DFT results

Calculations on YPd$_{2}$Si (10-10) [P6$_{3}$/mmc] (film 7.3 angstroms in thickness) with HISS yield a workfunction of 3.67 eV. Calculations on a germanium-for-titanium substitution (GeTi) (6-fold site) in epsilon-TiO (1 of 18 replaced) with HSE03 yield a DOS near E$_{F}$ (about ±0.4 eV) of 0.123 states/eV per atom. Calculations on a gallium-for-germanium substitution (GaGe) in TiCoGe [Pnma] (1 of 8 replaced) with HSE06 yield a ΔE$_{sub}$ of 0.59 eV. With GGA-PBEsol, we obtain for a phosphorus-for-oxygen substitution (PO) (site 3 of 3) in Te$_{2}$O$_{3}$F$_{2}$ [P-1] (1 of 12 replaced) a net spin magnetic moment per cell of 1 Bohr magnetons and a maximum atom-resolved spin moment of 0.885 Bohr magnetons. With r²SCAN+D3(BJ)-ATM, we obtain for Sr$_{2}$Ir (110) [Fm-3m] (film 12.6 angstroms in thickness) a DOS near E$_{F}$ (about ±0.2 eV) of 0.901 states/eV per atom. Calculations on a (11-20) film of Ba2Pt (about 9 Å thick) with vdW-DF3-opt2 yield a DOS near E$_{F}$ (about ±0.2 eV) of 0.633 states/eV per atom. With r²SCAN, we obtain for Ta substituting for Zr (site 2 of 2) in Zr4AuC2As [P-6m2] (1 in 16) a ΔE$_{sub}$ of 0.78 eV. With r²SCAN, we obtain for Ta$_{9}$Nb$_{2}$ (100) [C2/m] (film 7.7 angstroms in thickness) a DOS near E$_{F}$ (about ±0.2 eV) of 1.150 states/eV per atom.